Within r²SCAN+rVV10, the band of the antisymmetric deformation of CH3 bonded to Si (6 modes per cell) at the reacting site before the step O-SiMe3* + ZrCl4 → O-ZrCl3* + SiMe3Cl (earlier: SiMe3(NMe2) binds at O-H and loses NMe2 as HNMe2) on (101)-oriented alpha-cristobalite SiO2 with 4.9 Q3 Si-OH surface sites per nm² (1.6 nm² cell) (remark: such values missed their lab check in r2SCAN+rVV10) is found to have a harmonic wavenumber (intensity-weighted mean) of 1455 cm-1 and a harmonic wavenumber with D in place of H of 1049 cm-1.

Within RPBE at r²SCAN's lattice, the complex formed by a vacancy on the oxygen sublattice and interstitial hydrogen in HfO2 (hafnium dioxide) (space group Pca21) (charge -1, at a 4-fold site of O, C1 symmetry, local vibrational mode: the highest of 3) is found to have a harmonic wavenumber of 1669 cm-1.

Within PBEsol at r²SCAN's lattice, the complex formed by a nitrogen-on-oxygen substitution and a nitrogen-on-oxygen substitution in A-type lanthanum(III) oxide (charge +2, at a 6-fold site of O and a 4-fold site of O, Cs symmetry, local vibrational mode: the only one, mainly a stretch of N-N) (remark: its lab check passed, but had no case like this) is found to have a harmonic wavenumber of 1472 cm-1.

The band of the C-H stretch of CH3 bonded to N (the 3rd highest in wavenumber of 3 such; one mode per cell) at the reacting site after the step SiMe3* → SiMe2* + Me* (earlier: SiMe3(NMe2) dissociates at its bond to NMe2) on bare Ru(0001) surface (1.0 nm² cell) was studied in r²SCAN+rVV10 (remark: such values missed their lab check in r2SCAN+rVV10; the product may have lower forms), where its harmonic wavenumber equals 2790 cm-1, its anharmonic wavenumber (Morse estimate) equals 2623 cm-1 and its harmonic wavenumber with D in place of H equals 2028 cm-1.

The band of the up-and-down vibration of H bonded to three Mo (mixed with the in-plane vibration of H bonded to three Mo; one mode per cell) at the reacting site after the step NH2* → NH* + H* (earlier: NH2 is adsorbed alone) on bare Mo(110) surface (1.1 nm² cell) was studied in PBEsol (remark: such values missed their lab check in r2SCAN+rVV10; the product may have lower forms), where its harmonic wavenumber equals 1204 cm-1.

The complex formed by a sulfur-on-nitrogen substitution and a vacancy on the nitrogen sublattice in hexagonal gallium(III) nitride (charge 0, Cs symmetry, local vibrational mode: the 2nd highest of 3, in a phonon gap) was studied in RPBE at r²SCAN's lattice (remark: its lab check passed, but had no case like this; the structure may be metastable in r2SCAN), where its harmonic wavenumber equals 371 cm-1.

Within PBEsol, the band of the antisymmetric Sn-H stretch of SnH3 bonded to Si (one mode per cell) at the reacting site after the step SnH4(g) → SnH3* + H* (at two bonded surface atoms (bare Si and bare Si)) on (110)-oriented silicon with hydrogen surface termination outside the reaction site (1.3 nm² cell) (remark: the product may have lower forms) is found to have a harmonic wavenumber of 1855 cm-1.

The complex formed by a magnesium-on-silicon substitution and a carbon interstitial in 4H-carborundum (4H polytype, charge -1, Cs symmetry, local vibrational mode: the only one, mainly a stretch of C-C) was studied in HSE06 at r²SCAN's lattice, where its harmonic wavenumber equals 1876 cm-1.